DFT results

When the dissociation step *RuO(OH) → *RuO + *OH on the (10-15) facet of Ru is calculated with harmonic transition-state theory on r2SCAN+rVV10//rev-vdW-DF2 (remark: the same calculation in rev-vdW-DF2 missed its lab check on barriers; the barrier may be too low, as DFT didn't follow the whole path), the log10 of the rate constant of the forward reaction in s⁻¹ at 200 °C is 9.7, the log10 of the rate constant of the forward reaction in s⁻¹ at 300 °C is 10.2, the log10 of the rate constant of the forward reaction in s⁻¹ at 400 °C is 10.6 and the log10(k$_{rev}$/s⁻¹) at 300 °C, per site at unit coverages is 5.9. When the reaction O-H* + HfCp(OMe)3 → O-Hf(OMe)3* + CpH (HfCp(OMe)3 = (cyclopentadienyl)trimethoxohafnium) on methylated amorphous SiO$_2$ as a model for SiOCH, with 2.8 Si–CH$_3$ nm⁻² and 1.4 OH nm⁻² (1.45 nm² cell, gas at 10 Pa) is calculated with transition-state theory on HSE06-D3(BJ)//r2SCAN+rVV10 (remark: r2SCAN+rVV10 missed its lab check on sticking probabilities; one patch of a glass that a learned potential made; the slab may have a lower form; with estimated vibrations), the log10(r$_{net}$ / s⁻¹) per site at 150 °C, competing reactions neglected is -3.7, the log10(r$_{net}$ / s⁻¹) per site at 250 °C, competing reactions neglected is -3.9, the log10(r$_{net}$ / s⁻¹) per site at 350 °C, competing reactions neglected is -4.0 and the log10(r$_{net}$ / s⁻¹) per site at 450 °C, competing reactions neglected is -4.1. We ran rev-vdW-DF2//r2SCAN+rVV10 on the removal of one surface atom as H2O(g) on hydroxylated wurtzite ZnO(0001) with 5.6 bridging OH per nm², after adsorbing 5.5 HF per nm² (1.08 nm² cell) (remark: not checked against measurements; a rebuilt layer, which a real surface needn't reach; an upper bound; the polar slab has an unscreened field) and found that its E$_{removal}$ (easiest site found, any ligands from the surface) is 1.34 eV. We ran rev-vdW-DF2//r2SCAN+rVV10 on the etch step (*Si)GeCl3 → *SiCl + GeCl2(g) (GeCl2 leaving; once the site has reacted with 2 Cl2; Ge in place of the reacting Si atom) on (2×1) Si(100) with Cl on every dimer atom, one each (1.18 nm² cell) (remark: not checked against measurements; includes the strain of a crowded layer) and found that its ΔE$_r$ for forming the adsorbed products, before they desorb is -0.92 eV.